First-principles data

When In in place of one W atom 1.5 Å below the W(100) surface is calculated with rev-vdW-DF2 (remark: this method missed its lab check on pure metals), the In-on-W defect formation energy E_f (chemical potentials: gas-phase InH3 − 3/2 H2 for In, elemental solid for W) is -0.70 eV and the ΔE_seg (this site minus the equivalent site at 4.6 Å depth) is -0.85 eV.
When Si-Ge bond breaking by HF(aq) in SiGe modeled as a Si(GeH3)F2-GeH3 cluster (3 added explicit waters, c(etchant) = 1 mol/L, along the associative path) is calculated with r²SCAN-D4/SMD//B3LYP-D4 (remark: this method missed its lab check; the change with temperature is unreliable; ωB97M-V's barriers for Ge and SiGe are far above those from measured etch rates), the log10(k_Eyring/s⁻¹) per bond at 80 °C with 1 mol/L etchant is 3.1.
When the reaction [CrO2(OH)2] + HF ⇌ [CrO2F(OH)] + H2O in aqueous solution is calculated with PBE0-D3(BJ)/SMD//B3LYP-D4 with no outer waters (remark: not checked against measurements, and ωB97M-V/SMD's mean absolute error on binding constants is 8.1 log units), the log10 equilibrium constant (25 °C) is 1.0.
When wurtzite-structure AlN with 33.3% of its cation sites occupied by Sc (Al32Sc16N48 SQS (one configuration), (0001) film strained biaxially by +1%, homogeneous +P to -P or reverse switching through the layered hexagonal structure) is calculated with r²SCAN+rVV10 (remark: this method missed its lab check; real films switch at far lower fields), the E_c (intrinsic, max. path slope, forward) is 18.1 MV/cm and the intrinsic coercive field from max. dE/dP along the path, backward switching is 18.0 MV/cm.
When the reaction Mo(CO)6 → Mo(CO)5* + CO (neutral ligand's displacement) on β-Si3N4(0001), surface coverage 6.0 NH2 nm⁻² and 6.0 NH nm⁻² (in-plane supercell area 1.50 nm²) is calculated with RPBE//r²SCAN+rVV10 (remark: not checked against measurements), the adsorption energy before reaction, E(adsorbed) − E(separated) is 0.25 eV, the ΔE_rxn from the separated reactants to the separated products is 1.25 eV, the reaction energy at the most stable site found, from separated reactants to separated products is 0.96 eV, the reaction energy from separated reactants to adsorbed products, before desorption is 1.30 eV and the E_des of the gaseous product is -0.05 eV.
We ran ωB97M-V/SMD//B3LYP-D4 on the aqueous cleavage of the Si-N bond of Si(NHSiH3)(NH2)2-NHSiH3 (a cluster model of silicon nitride) by acid hydrolysis with H3O⁺ (3 further explicit waters, etchant at 1 mol/L, associative path) (remark: this method missed its lab check; in ωB97M-V/SMD it lies below a neighboring minimum, so is no barrier from that side) and found that its Gibbs energy ΔG of transition state 3 (involving 3 hydrogen transfers) at 25 °C referenced to the reactants at infinite separation is 1.2 kJ mol⁻¹ and its Gibbs free energy of the fourth transition state (H transfer) relative to the separated reactants at 25 °C is 5.7 kJ mol⁻¹.
When a vacancy of O at the 180° domain wall on (100) in polar orthorhombic (Pca21) Hf0.5Zr0.5O2 (with the tetragonal pattern reversed and the polar layers in register, cations ordered in planes that alternate along c, charge +2, defect at (0.25, 0.75, 0.25) of the non-polar parent's cell, 3-fold O site, one defect per 51 Å² of wall, wall moving with oxygen crossing the cation plane) is calculated with r²SCAN+rVV10 (remark: not checked against measurements; the wall slides freely from some places; the top may be too high, as the path runs back on itself; a well on the path isn't counted; uncorrected for its images' field, which can attract the wall), the overall energy barrier for the domain wall to pass the defect, easier direction is 1.224 eV and the ΔE_barrier for the DW to pass the defect, overall, harder direction is 1.290 eV.
When the reaction O-H* + Hf(NMe2)4 → O-Hf(NMe2)3* + HNMe2 (first ligand exchange) on GaN(0001), with OH on three in four of the top Ga atoms and H2O on the rest (in-plane supercell area 1.05 nm²) is calculated with r²SCAN+rVV10 (remark: the polar slab has an unscreened field), the zero-point energy correction to the activation energy from the adsorbed state is -0.10 eV, the ΔZPE of the transition state relative to the separated reactants is -0.05 eV and the change in zero-point energy on adsorption, before reaction is 0.04 eV.
When MoH2Cp2 adsorbed on Si-terminated Mo5Si3(110) is calculated with detailed balance with unit sticking on rev-vdW-DF2 (remark: this method missed its lab check on binding energies), the log10 of the thermal desorption rate constant k_des in s⁻¹ at 200 °C is 1.7, the log10 of the thermal desorption rate constant k_des in s⁻¹ at 300 °C is 4.5 and the log10 of the thermal desorption rate constant k_des in s⁻¹ at 400 °C is 6.4.
We ran r2SCAN on a Rh-for-Zr substitution (Rh_Zr) in m-ZrO2 (lowest formation energy configuration for each q) (remark: the supercell may bias an open shell's anisotropy; not checked against measurements) and found that its strain derivative of the formation energy in charge state 0 under tensile biaxial strain in the (001) plane is 119 meV/% and its dE_f/dε (uniaxial stress ∥ [100], tensile ε > 0, q = 0) is -1 meV/%.
We ran PBE0-D3(BJ)//ωB97X-D3(BJ) on ion-pair production in the gas phase (e + NFBr2 → NFBr⁺ + Br⁻ + e) (remark: not checked against measurements) and found that its thermochemical onset at 0 K is 8.28 eV.
When the reaction [C4H7O2]* + Mo(CO)6 → [C4H7O2]Mo(CO)5* + CO at a full inhibitor layer of butanoic acid (bound by nPrCOOH + OH* → C4H7O2* + H2O; 3.4 per nm²), less one molecule per cell, on amorphous SiO2 with 4.1×10¹⁴ OH/cm² (surface cell area 1.45 nm², p = 10 Pa) is calculated with transition-state theory on optB88-vdW//r²SCAN+rVV10 (remark: not checked against measurements; a higher saddle may lie on the way; an unconfirmed saddle; one patch of a glass that a learned potential made; the slab has a lower form; with estimated vibrations), the log10 of the net turnover frequency in s⁻¹ at 150 °C, neglecting competing reactions is -4.1, the log10 of the net turnover frequency in s⁻¹ at 250 °C, neglecting competing reactions is -3.3 and the log10 of the net turnover frequency in s⁻¹ at 350 °C, neglecting competing reactions is -2.6.